La4Sb2PSe (P2/m, #10)
functional: r2SCAN+rVV10
ρλ product along the least favorable axis: 33.4 ×10⁻¹⁶ Ω m²

Th2BeC2 (I4/mmm)
functional: r2SCAN
absorption cross section per particle volume (C_abs/V) for a small sphere immersed in water, 400 to 700 nm: 21 μm²/μm³
absorption cross section per particle volume (C_abs/V) for a small sphere immersed in water, 700 to 1350 nm: 11 μm²/μm³

EuAsO2Cl (P21/m, #11)
functional: r2SCAN
electron effective mass m_e* along the b direction: 0.40 mₑ
electron effective mass at 14° from [10−1]: 2.1 mₑ
electron effective mass at 11° from [101]: 11 mₑ

Ga12PdCa2 (P4/mmm, #123)
functional: r2SCAN
ΔE_f: -0.38 eV per atom